Within r2SCAN+rVV10, the band of the Si-H stretch of SiH bonded to two Cl and Ge (one mode per cell) at the reacting site after the step SiH2Cl2(g) → SiHCl2* + H* (at neighbouring atoms of two dimers in one row (bare Ge and bare Ge)) on clean, 2×1-reconstructed (001) face of silicon (A_cell = 2.4 nm²) (remark: not checked against measurements; this method's intensities are noisy on Si and Ge, and weak ones by twofold or more; the product may have lower forms) is found to have an infrared band strength per cell for out-of-plane polarisation of 12 km/mol.